Formula & Symmetry & System & Functional & Remark & Result \\
\hline
trigonal GaSnSb & P-3m1 & [1-100] axis strained uniaxially by +3% & LAK & - & DOS near EF (about ±0.2 eV) 0.014 states/eV per atom \\
CoBi2O6 & P-31m & +1.6% uniaxial strain along [0001] & PBEsol & - & volume 12.4 Å3/atom \\
tetragonal LiZn2AlO4 & I-42m & - & r2SCAN & - & calculated minimum direct band gap 3.089 eV \\
orthorhombic Y2SSe2 & Immm & - & r2SCAN & - & formation energy from the elements -2.26 eV atom⁻¹ \\
tetragonal Be2SnSiAs4 & I-4 & (110) plane strained biaxially by -1.6% & HSE06 & without LO-TO splitting & highest phonon wavenumber at q = 0 (without LO–TO splitting) 585 1/cm \\
rhombohedral Ti2AlC & R-3m & (11-20) plane strained biaxially by -1.5% & LDA & - & DOS near EF (about ±0.2 eV) 0.361 states/eV per atom; avg. Fermi velocity vF 3.956 10⁵ m/s; E_strained − E_unstrained 6.670 meV atom⁻¹; mean biaxial stress (tension positive) -5.478 GPa \\
rhombohedral BaErB2O6 & R-3 & - & PBEsol & - & volume 13.6 Å3/atom \\
trigonal W2CuCS2 & P3m1 & in the unit cell of Nb2CuCS2 & TM & doubtful: the cell isn't fully relaxed & DOS near EF (about ±0.2 eV) 0.363 states/eV per atom \\
GaAl4BN6 & Cm & - & LDA & - & effective mass of electrons 0.34 mₑ \\
orthorhombic TeSe3O8 & Ama2 & -3% [010] uniaxial strain, lateral dimensions fixed & PET-OMat-S+D3(BJ) (machine-learned potential) & without LO-TO splitting & highest phonon wavenumber at q = 0 (without LO–TO splitting) 860 1/cm \\
tetragonal In2GaAsSb2 & P-4m2 & under 2 GPa pressure & PET-MAD-S 1.6 (machine-learned potential) & - & wavenumber of the lowest-lying optical phonon at the Brillouin zone centre (negative if imaginary) 33.37 1/cm \\
monoclinic CdZn4O5 & C2/m & - & SCAN+rVV10 & doubtful: it includes the strain energy of another functional's geometry & formation energy from the elements -1.49 eV atom⁻¹ \\
tetragonal Cd3Hg2SeTe4 & I-4m2 & - & LDA & without LO-TO splitting & highest phonon wavenumber at q = 0 (without LO–TO splitting) 182 1/cm \\
hexagonal CsIrSe2 & P6_3/mmc & - & LDA & - & calculated minimum direct band gap 1.028 eV \\
rhombohedral KIrS2 & R-3m & - & TPSS & doubtful: it includes the strain energy of another functional's geometry & formation energy from the elements -0.37 eV atom⁻¹ \\
tetragonal Y2AsN & P4/mmm & under 10 GPa pressure & HSE12 & - & volume 18.3 Å3/atom \\
trigonal Na2BaS2 & P-3m1 & - & r2SCAN & - & formation energy from the elements -1.74 eV atom⁻¹ \\
hexagonal Au2Cu3In & P-6m2 & - & r2SCAN & - & volume 15.8 Å3/atom \\
cubic Cs2LuAgBr6 & Fm-3m & - & MACE-MPA-0 (machine-learned potential) & - & longitudinal acoustic velocity (polycrystalline average) 2.566 km s⁻¹; isotropic aggregate VS 1.290 km s⁻¹; Debye temperature (elastic) 130.0 K \\
CF5NS2 & P-1 & at 1 GPa & rVV10 & - & calculated bandgap 2.48 eV \\
Sr4SnSi2GeO12 & P1 & - & MACE-MPA-0 (machine-learned potential) & - & volume 15.7 Å3/atom \\
tetragonal Nb2Pd & I4/mcm & (001) plane strained biaxially by -1.6% & LDA (VWN) & - & DOS near EF (about ±0.2 eV) 1.141 states/eV per atom \\
rhombohedral CsCl3 & R-3m & - & PBEsol & - & formation energy from the elements -1.14 eV atom⁻¹ \\
tetragonal MnFe2Al3 & P4/mmm & - & PBEsol & - & wavenumber of the lowest-lying optical phonon at the Brillouin zone centre (negative if imaginary) 173.6 1/cm \\
tetragonal K2FeGeTe4 & I-42m & - & PBEsol & - & formation energy from the elements -0.39 eV atom⁻¹ \\
CaPtSi3 & I4mm & - & optB86b-vdW & - & volume 17.7 Å3/atom \\
rhombohedral MnCo2Zn4 & R-3m & - & LDA & - & magnetic moment 0.56 Bohr magnetons per atom \\
Ru2CuPtO8 & Immm & -1.5% biaxial strain in the (100) plane, other dimensions held & PBEsol & - & DOS near EF (about ±0.4 eV) 0.619 states/eV per atom; E_strained − E_unstrained 7.056 meV atom⁻¹; mean biaxial stress (tension positive) -7.614 GPa \\
tetragonal CaAgCuSi2 & I-4m2 & under 3 GPa pressure & HSE06 & without LO-TO splitting & highest phonon wavenumber at q = 0 (without LO–TO splitting) 464 1/cm \\
tetragonal In3AuSb4 & I-42m & - & WC & - & calculated bandgap 0.00 eV \\
Zr4GaSi & I422 & - & BEEF-vdW & - & DOS near EF (about ±0.2 eV) 0.788 states/eV per atom \\
Nb2W2CN & I-4m2 & - & SevenNet-l3i5 (machine-learned potential) & - & wavenumber of the lowest-lying optical phonon at the Brillouin zone centre (negative if imaginary) 45.77 1/cm \\